Simulation summary

At the PBEsol level, SiGe in Pmma (at a pressure of 6 GPa) shows an atomic volume of 20.0 Å3/atom.
According to PET-OMat-S (machine-learned potential), trichromium silicide in Pm3̄n (+2% biaxial strain in (110), no Poisson relaxation) has an E(ε) − E(0) of 14.64 meV per atom and a mean biaxial stress (tension positive) of 9.686 GPa.
According to LDA, Mg3S2Se in P31m has a harmonic average of the effective mass of holes over crystal directions of 0.597 mₑ.
At the r2SCAN+rVV10 level, Nb2WMoS8 in Pmm2 (+3% biaxial strain in the (010) plane) shows an atomic volume of 19.4 Å3/atom.
According to PBE, sodium plumbite in C2/c (lattice parameters set to Ag₂PbO₂ values) (remark: doubtful) has a harmonic average of the effective mass of holes over crystal directions of 1.723 mₑ.
At the PET-OMat-S (machine-learned potential) level, RuCo₈Ni in P3m1 (remark: without LO-TO splitting) shows a highest phonon wavenumber at q = 0 (without LO–TO splitting) of 279 1/cm.
At the SevenNet-l3i5 (machine-learned potential) level, Bi₂TiAlO₆ in P4/mmm (remark: without LO-TO splitting) shows a highest phonon wavenumber at q = 0 (without LO–TO splitting) of 623 1/cm.
According to rev-vdW-DF2, MgGe3Cd2O6 in P4mm (at 3 GPa) has an atomic volume of 13.7 Å3/atom.
At the LDA level, Mg₂TiGeO₆ in R3 shows an atomic volume of 9.7 Å3/atom.
In the lab, CdIn2Te4 (I-4) shows a band gap of 1.15 eV (293 K, indirect, unpolarized, optical absorption). At the HSE06@PBE level, cadmium indium telluride in P1 shows a computed band gap E_g of 1.09 eV.
According to PBEsol, Al3Ga3WO12 in R3 (at 6 GPa) has a unit cell dimension a of 8.672 Å, a c-axis length of 8.116 Å, a calculated density of 6.276 g/cc, an avg. NN distance r_NN of 1.875 Å, a minimum first-shell coordination distance d_min of Al of 1.835 Å and a maximum distance from Al to its first-shell neighbors of 2.011 Å.
According to BLYP, In₃GaNAs₃ in R3m has a density of states within about 0.2 eV of the Fermi energy of 0.153 states/eV per atom.